First-principles data

| Compound | Case | Theory | Remark | Ga 4p character of the added electron's orbital in the dissociated anion [%] | Ga 4s character of the added electron's orbital in the dissociated anion [%] | H 1s character of the added electron's orbital in the dissociated anion [%] | C 2p character of the added electron's orbital in the dissociated anion [%] | C 2s character of the added electron's orbital in the dissociated anion [%] | Excess-electron MO character beyond the occupied free-atom AO shells in the dissociated anion [%] |
|---|---|---|---|---|---|---|---|---|---|
| gaseous GaMe3(thf) | name: trimethyl(tetrahydrofuran)gallium | ωB97M-V//ωB97X-D3(BJ) | the ion is at best metastable | 50 | 15 | 9 | 8 | 4 | 14 |